- Ir2TaHf (space group Pm): r²SCAN density 18.08 g/cm³, mean distance to the nearest neighbour 2.663 Å, lattice constant a 3.072 Å, lattice constant b 4.374 Å, lattice constant c 5.290 Å, β of the conventional cell 106.0 °
- PbF4 (space group I41/amd): r²SCAN density 7.112 g/cm³, mean distance to the nearest neighbour 2.091 Å, lattice constant a 6.635 Å, lattice constant c 6.007 Å, mean distance from the Pb site to its 6 nearest neighbours 2.160 Å [experimental value: PbF4 (tetragonal, I4/mmm): density = 6.7 g/cm³ (298 K)]
- ordered Hg0.4Zn0.6Se0.4Te0.6 (space group R3m): r²SCAN density 6.553 g/cm³, mean distance to the nearest neighbour 2.592 Å, lattice constant a 4.330 Å, lattice constant c 53.27 Å, mean distance from the Hg site to its 4 nearest neighbours 2.749 Å
- Pt3Mo (space group Pmmn): PBEsol density 18.91 g/cm³, mean distance to the nearest neighbour 2.718 Å, lattice constant a 4.538 Å, lattice constant b 5.464 Å, lattice constant c 4.826 Å, mean distance from the Pt site to its 12 nearest neighbours 2.768 Å
- ZrIrAuIn (space group F-43m): r²SCAN density 13.48 g/cm³, mean distance to the nearest neighbour 2.877 Å, lattice constant a 6.645 Å, mean distance from the Au site to its 8 nearest neighbours 2.877 Å
- RhCaSi3 (space group I4mm): r²SCAN density 4.408 g/cm³, mean distance to the nearest neighbour 2.501 Å, lattice constant a 4.150 Å, lattice constant c 9.941 Å, mean distance from the Si site to its first shell of neighbours 2.445 Å
- TiHf2SeS5 (space group P1): r2SCAN+D3(BJ) density 5.453 g/cm³, mean distance to the nearest neighbour 2.477 Å, lattice constant a 6.198 Å, lattice constant b 6.199 Å, lattice constant c 6.884 Å, mean distance from Se to its 3 nearest neighbours 2.629 Å
- AuPtNb2 (space group P4/mmm): r²SCAN density 14.36 g/cm³, mean distance to the nearest neighbour 2.826 Å, lattice constant a 3.997 Å, lattice constant c 4.183 Å, mean distance from the Au site to its 12 nearest neighbours 2.871 Å
- W3GeSi2 (space group P4/mmm): r²SCAN density 13.10 g/cm³, mean distance to the nearest neighbour 2.640 Å, lattice constant a 3.066 Å, lattice constant c 9.177 Å, mean distance from the W site to its first shell of neighbours 2.796 Å
- ordered Sr0.5Ba0.5O (space group I4_1/amd): r²SCAN density 5.531 g/cm³, mean distance to the nearest neighbour 2.590 Å, lattice constant a 5.362 Å, lattice constant c 10.73 Å, mean distance from the Ba site to its 6 nearest neighbours 2.725 Å
- InAl2NAs2 (space group Imm2): r²SCAN density 4.677 g/cm³, mean distance to the nearest neighbour 2.129 Å, lattice constant a 3.878 Å, lattice constant b 11.36 Å, lattice constant c 5.361 Å, mean distance from the As site to its 4 nearest neighbours 2.489 Å
- Cs2AcLaSe2S2 (space group P2/m): HSE06 density 4.939 g/cm³, mean distance to the nearest neighbour 3.142 Å, lattice constant a 7.762 Å, lattice constant b 4.474 Å, lattice constant c 8.647 Å, β of the conventional cell 107.1 °
- GaZn3ScSe6 (space group R3m): r²SCAN density 5.002 g/cm³, mean distance to the nearest neighbour 2.457 Å, lattice constant a 3.964 Å, lattice constant c 57.42 Å
- W2VMo (space group F-43m): r²SCAN density 14.10 g/cm³, mean distance to the nearest neighbour 2.700 Å, lattice constant a 6.236 Å, mean distance from the Mo site to its 8 nearest neighbours 2.700 Å
- ZrIr2In (space group Fm-3m): r²SCAN density 14.16 g/cm³, mean distance to the nearest neighbour 2.822 Å, lattice constant a 6.518 Å, mean distance from the Zr site to its 8 nearest neighbours 2.822 Å
- WTiCN (space group Amm2): r²SCAN density 10.51 g/cm³, mean distance to the nearest neighbour 2.154 Å, lattice constant a 2.900 Å, lattice constant b 5.574 Å, lattice constant c 10.08 Å, mean distance from the Ti site to its 6 nearest neighbours 2.201 Å
- LaLuSe3 (space group Pnma): HSE06 density 6.629 g/cm³, mean distance to the nearest neighbour 2.812 Å, lattice constant a 7.676 Å, lattice constant b 10.32 Å, lattice constant c 6.968 Å, mean distance from the Se site to its first shell of neighbours 2.875 Å
- ordered CaPd2Si0.5Ge0.5As (space group Amm2): r²SCAN density 6.832 g/cm³, mean distance to the nearest neighbour 2.564 Å, lattice constant c 10.15 Å, mean distance from Si to its 5 nearest neighbours 2.398 Å, mean distance from Ge to its 5 nearest neighbours 2.492 Å
- Sr2NF (strontium nitride fluoride) (space group R-3m): r²SCAN density 4.590 g/cm³, mean distance to the nearest neighbour 2.617 Å, lattice constant a 3.772 Å, lattice constant c 18.34 Å, mean distance from the Sr site to its 6 nearest neighbours 2.664 Å
- NaIn3P2Se2 (space group P-4m2): r²SCAN density 4.334 g/cm³, mean distance to the nearest neighbour 2.606 Å, lattice constant a 4.189 Å, lattice constant c 12.83 Å, mean distance from the Na site to its 4 nearest neighbours 2.842 Å
- MgCdHgMnO4 (space group Cm): r²SCAN (remark: not the ground state) density 6.559 g/cm³, mean distance to the nearest neighbour 2.048 Å, lattice constant a 11.37 Å, lattice constant b 3.389 Å, lattice constant c 6.062 Å, β of the conventional cell 98.58 °
- Zn2Eu3Ba (space group P4mm): PBEsol density 6.409 g/cm³, mean distance to the nearest neighbour 3.187 Å, lattice constant a 3.788 Å, lattice constant c 13.07 Å, mean distance from the Eu site to its first shell of neighbours 3.466 Å
- GaTa (space group Cmcm): PBEsol density 13.04 g/cm³, mean distance to the nearest neighbour 2.509 Å, lattice constant a 3.468 Å, lattice constant b 9.868 Å, lattice constant c 3.731 Å, mean distance from the Ga site to its 2 nearest neighbours 2.414 Å
- Be5CaAs4 (space group P-3m1): r²SCAN density 4.071 g/cm³, mean distance to the nearest neighbour 2.379 Å, lattice constant a 3.760 Å, lattice constant c 12.82 Å, mean distance from the Be site to its first shell of neighbours 2.379 Å
- CuCo2Ni3 (space group P-3m1): r²SCAN density 8.975 g/cm³, mean distance to the nearest neighbour 2.403 Å, lattice constant a 3.965 Å, lattice constant c 4.858 Å, mean distance from the Ni site to its first shell of neighbours 2.561 Å
- Sn2HgBeAs4 (space group I-42m): r²SCAN density 6.189 g/cm³, mean distance to the nearest neighbour 2.404 Å, lattice constant a 5.895 Å, lattice constant c 11.53 Å, mean distance from the Hg site to its 4 nearest neighbours 2.640 Å
- Co2YLa (space group Amm2): r²SCAN density 6.490 g/cm³, mean distance to the nearest neighbour 2.624 Å, mean distance from La to its 6 nearest neighbours 2.955 Å, mean distance from Y to its 6 nearest neighbours 2.954 Å
- In4PAs2Sb (space group R3m): r²SCAN density 5.375 g/cm³, mean distance to the nearest neighbour 2.638 Å, lattice constant a 4.362 Å, lattice constant c 42.84 Å, mean distance from the In site to its 4 nearest neighbours 2.676 Å
- GeF4 (germanium tetrafluoride) (space group I-43m): HSE06+D3 density 3.006 g/cm³, mean distance to the nearest neighbour 1.690 Å, lattice constant a 5.476 Å, mean distance from the Ge site to its 4 nearest neighbours 1.690 Å [experimental value: density = 3.148 g/cm³ (solid), a = 5.485 Å (cubic, 213 K)]
- Ru2MoV3 (space group P4/mmm): r²SCAN density 9.141 g/cm³, mean distance to the nearest neighbour 2.593 Å, lattice constant a 3.009 Å, lattice constant c 9.049 Å, mean distance from the Mo site to its 8 nearest neighbours 2.595 Å
- fluorite-type nickel disilicide, biaxially strained by -1.5% in the (110) plane: r²SCAN density 4.974 g/cm³, mean distance to the nearest neighbour 2.306 Å, shortest distance from Ni to its first shell of neighbours 2.306 Å, longest distance from Ni to its first shell of neighbours 2.331 Å, strain normal to the (110) plane 1.319 % [experimental value: unstrained NiSi2 (cubic, Fm-3m): density = 4.803 g/cm³]
- Ge2Nb2O7 (space group C2/m): r²SCAN density 5.248 g/cm³, lattice constant c 5.277 Å, β of the conventional cell 91.50 °, mean distance from the Ge site to its 4 nearest neighbours 2.103 Å